Simulation summary

With DFT-r2SCAN, we obtain for Ba4SrAu2S7O (space group Cm) (+3% (100) biaxial strain) (remark: without LO-TO splitting) a highest Γ-point phonon frequency of 488 cm⁻¹. Calculations on ordered Sn0.5Si0.5O2 (space group C222_1) with DFT-r2SCAN (remark: without LO-TO splitting) yield a highest Γ-point phonon frequency of 1064 cm⁻¹. With DFT-HSE06, we obtain for La2Rh2Ag (space group P2/m) a frequency of the lowest Γ-point optical mode (negative values denote imaginary frequencies) of 42.00 cm⁻¹. With DFT-r2SCAN, we obtain for Cs2Pd2CoS4 (space group Fmmm) an electron effective mass m* of 0.95 m0. With PET-MAD-S 1.6 (machine-learned potential), we obtain for K4Pb2Bi3Sb (space group Cm) a bulk elastic modulus of 13 GPa. With DFT-HSE06, we obtain for Sc2GaN3 (space group I4/mmm) a calculated energy gap of 1.5 eV. Calculations on Mg2AgAlSe4 (space group I-42m) (+0.8% (001) biaxial strain) with DFT-PBEsol yield an atomic volume of 25 Å^3/atom. With HSE06+D3, we obtain for LaBrI2 (space group Cmcm) (+3% biaxial strain in (010), no Poisson relaxation) a mean distance to the closest neighbouring atom of 3.151 angstrom, a minimum first-shell distance around I of 3.335 angstrom and a maximum first-shell bond length around iodine of 3.517 angstrom. With DFT-HSE06, we obtain for Al7P2As3N2 (space group R3m) a calculated lowest direct band-gap energy E_dir of 0.188 eV. With DFT-r2SCAN, we obtain for GaN (space group P42/mnm) a calculated energy gap of 2.3 eV. Measurements on GaN (wurtzite, P63mc) find a band gap of 3.39 eV (298 K). With HISS+SOC, we obtain for WMo2S2Se4 (space group Cm) (+2.4% uniaxial strain along [010], other dimensions held) a calculated energy gap of 1.3 eV. Calculations on GaAsSSe3 (space group P1) with DFT-HSE06 yield a calculated energy gap of 2.1 eV. With DFT-r2SCAN, we obtain for Ba2TiSnS6 (space group R-3) an E_f of -1.6 eV atom⁻¹. Calculations on Mg6S5Se (space group P-3m1) with DFT-PBEsol yield an atomic volume of 18 Å^3/atom. Calculations on Bi4O7 (space group P-1) (+3% biaxial strain in (100), no Poisson relaxation) with DFT-PBEsol (remark: without LO-TO splitting) yield a highest Γ-point phonon frequency of 583 cm⁻¹. Calculations on Ga3AsSb2 (space group P-4m2) with DFT-HSE06 (remark: doubtful: it includes the strain energy of another functional's geometry) yield an E_f of -0.3 eV atom⁻¹. With DFT-HSE06, we obtain for SrMgPCl (space group P3m1) a calculated energy gap of 2.8 eV. With TPSS, we obtain for Mo2Ru (space group P-3m1) a DOS within ~0.2 eV of E_F of 1.235 states/eV per atom. With DFT-HSE06, we obtain for Sc2CuIn (space group P4/mmm) (at 1 GPa) a calculated energy gap of 0.0 eV. With r2SCAN+D3(BJ), we obtain for RbAgF5 (space group C2/m) an E_f of -1.7 eV atom⁻¹. Calculations on In2Ga2AlP5 (space group Imm2) with DFT (LDA) (remark: doubtful: it includes the strain energy of another functional's geometry) yield an E_f of -0.4 eV atom⁻¹. With TM, we obtain for Au4Al3 (space group I4/mmm) a calculated energy gap of 0.0 eV. With PET-OMat-S+D3(BJ) (machine-learned potential), we obtain for InAl2Se3 (space group C2/m) an isotropic shear modulus μ (Hill approximation) of 13.70 GPa, a polycrystalline Young's modulus (Hill) of 34.39 GPa and a polycrystalline Poisson's ratio ν (Hill average) of 0.255. Calculations on Hf2CS MAX phase (space group P6_3/mmc) with revTPSS yield an atomic volume of 15 Å^3/atom. Calculations on YRh2Ga3 (space group P6/mmm) with DFT-PBEsol yield a DOS within ~0.2 eV of E_F of 0.562 states/eV per atom, an isotropic shear modulus μ (Hill approximation) of 56.76 GPa, a polycrystalline Young's modulus (Hill) of 150.2 GPa, an elastic tensor component C11 of 194.6 GPa, an elastic tensor component C12 of 96.49 GPa and an elastic tensor component C13 of 105.8 GPa. With DFT-HSE06, we obtain for Al4PAsSb2 (space group Amm2) a hole effective mass (harmonic mean over directions) of 0.238 m0. With LDA (VWN), we obtain for TiNbGaC (space group P-6m2) a DOS within ~0.2 eV of E_F of 0.315 states/eV per atom. With mBEEF, we obtain for nickel disilicide (space group Fm-3m) ([110], [001] shear strain component = +6.75%) a DOS within ~0.2 eV of E_F of 0.296 states/eV per atom, an average v_F of 6.283 10⁵ m/s, a strain-induced change in total energy of 10.92 meV per atom and a τ of 3.917 GPa. Calculations on LaNiGe (space group P-6m2) with DFT-PBEsol yield a bulk elastic modulus of 95 GPa. Calculations on TiNbIn2 (space group P4/mmm) with DFT-PBEsol (remark: without LO-TO splitting) yield a highest Γ-point phonon frequency of 275 cm⁻¹. Calculations on Mg2HgZnSe4 (space group P-4m2) with optB88-vdW yield an electron effective mass m* of 0.12 m0. Calculations on T2-MgAl2C2 with WC yield a calculated energy gap of 1.7 eV.